Calculated properties

Sn₂HfSSe₅ (P3m1, #156)
functional: SCAN
average electron effective mass: 0.40 m₀

VO2 (Pbcn)
functional: DFT (PBEsol)
average DOS within approximately ±0.4 eV of the Fermi level: 0.490 states/eV per atom
near-E_F spin polarization: 86.52 %
maximum local spin moment: 1.065 Bohr magnetons

Ni₅Pt₃Ge₃Si₅ (Cm, #8)
functional: PET-OMat-S (machine-learned potential)
remark: without LO-TO splitting
highest phonon wavenumber at q = 0 (without LO–TO splitting): 388 cm-1

TaPb₂BiO₆ (I4/m, #87)
functional: HSE06 hybrid DFT
remark: doubtful: it includes the strain energy of another functional's geometry
formation energy from the elements: -1.70 eV/atom

Ga₂InBP₄ (Imm2, #44)
functional: sX-LDA
calculated electronic band gap: 0.76 eV

C₃₀H₁₅IN₉ (P1, #1), at a pressure of 3 GPa
functional: rVV10
longest I–neighbour distance in the first coordination sphere: 2.095 angstrom
volume strain ε_V: -13.76 %

Pd₂B (Pnnm, #58), uniaxially strained by -2.4% along [010], zero transverse strain
functional: r2SCAN meta-GGA
average DOS within approximately ±0.2 eV of the Fermi level: 0.257 states/eV per atom
strain energy per atom: 5.904 meV/atom
axial stress under uniaxial loading (tensile positive): -6.204 GPa

Cr₂Hf₃C₂N₃ (R3m, #160)
functional: PBEsol+DMFT
largest long-lived d-shell local moment in the paramagnetic state: 1.658 Bohr magnetons
largest instantaneous d-shell magnetic moment: 2.408 Bohr magnetons

Zn₂RuTi₃ (P4/mmm, #123)
functional: DFT (PBEsol)
single-crystal elastic constant C33: 180.8 GPa
single-crystal elastic constant C44: 89.24 GPa
Poisson's ratio from the Hill-averaged bulk and shear moduli: 0.297
longitudinal sound speed in the polycrystalline material: 5.944 km/s
transverse wave speed c_T in a polycrystalline solid: 3.193 km/s
Debye temperature Θ_D from the average sound velocity: 434.1 K

Sb4TeSe3Cl4 (P3m1), -2.4% biaxial strain in the (0001) plane
functional: TASK
hole eff. mass (directional harmonic avg.): 1.695 m₀

AgCs₂GeBr₅Cl (I4mm, #107)
functional: DFT (PBEsol)
single-crystal elastic constant C33: 51.38 GPa
single-crystal elastic constant C44: 12.70 GPa
Poisson's ratio from the Hill-averaged bulk and shear moduli: 0.308
longitudinal sound speed in the polycrystalline material: 3.194 km/s
transverse wave speed c_T in a polycrystalline solid: 1.683 km/s
Debye temperature Θ_D from the average sound velocity: 179.7 K

C₆H₉N₃S₂ (P2₁, #4), (001) biaxial strain, ε = -3%
functional: HSE06+D3(BJ)
remark: doubtful: the cell isn't fully relaxed
calculated electronic band gap: 2.65 eV

CrPbF₆ (R3̄m, #166)
functional: SevenNet-0 (machine-learned potential)
single-crystal elastic constant C11: 67.35 GPa
single-crystal elastic constant C12: 65.41 GPa
single-crystal elastic constant C13: 37.81 GPa
single-crystal elastic constant C33: 86.53 GPa
single-crystal elastic constant C44: 4.70 GPa

C₄H₁₂As₁₀S₈ (P1̄, #2), at a pressure of 2 GPa
functional: rVV10
cell volume per atom: 16.2 Å³/atom

Cu₂MnSb (Fm3̄m, #225)
functional: WC
net magnetic moment μ: 0.97 μ_B/atom

cubic perovskite SrNbO3 (Pm-3m), at 5 GPa
functional: r2SCAN meta-GGA
average DOS within approximately ±0.2 eV of the Fermi level: 0.232 states/eV per atom